Task: estimate the r2SCAN+rVV10 result for the reaction O-[C4H12NSi]* + MoOCl4 → O-MoOCl3* + [C4H12NSi]Cl at a full inhibitor layer of bis(dimethylamino)dimethylsilane (bound by SiMe2(NMe2)2 + H* → SiC4H12N* + C2H7N; 1.8 per nm²), less one molecule per cell, on amorphous Al<sub>2</sub>O<sub>3</sub> with 7.2 OH/nm² (slab cell with a surface area of 1.11 nm²) (remark: an unconfirmed saddle; one patch of a glass that a learned potential made; other bonds change too; the slab has a lower form).
Answer: transition-state Si–Cl distance (reacting atoms) 2.17 angstrom, transition-state Mo–O distance (reacting atoms) 1.80 angstrom, transition-state Si–O distance (reacting atoms) 2.07 angstrom and transition-state Mo–Cl distance (reacting atoms) 2.80 angstrom